Q³ α-cristobalite SiO2(101) surface (4.9 SiOH nm⁻²), band of the O-H stretch of hydrogen-bonded OH bonded to Si (one mode per cell) at the reacting site before the step O-HfCl3* + tBuOH → O-HfCl2(OtBu)* + HCl (earlier: HfCl4 binds at O-H and loses Cl as HCl), 1.6 nm² cell by PBEsol (remark: such values missed their lab check in r2SCAN+rVV10) → harmonic vibrational frequency 3441 1/cm